DFT results

PBEsol run on TaNbMoMn in F-43m finished: B0 = 239 GPa
TASK run on Cs2MgI4 in I4/mmm, (100) surface, 8.7 Å film finished: computed minimum direct energy gap = 5.043 eV